Task: estimate the mBJ result for an Ir atom occupying a Si lattice site in β-cristobalite SiO$_2$ (I$\bar{4}$2d) (with 25% iridium).
Answer: net spin magnetization integrated over the cell 1 μB and maximum local spin moment 0.735 μB

Q: What does r²SCAN+D3(BJ)-ATM give for an As atom occupying a S lattice site (site 1 of 7) in monoclinic Mg$_2$Zn$_6$S$_7$Se (Pm) (site fraction 1/14) (remark: doubtful)?
A: The net spin magnetization integrated over the cell is 0.333 μB and the maximum local spin moment is 0.125 μB.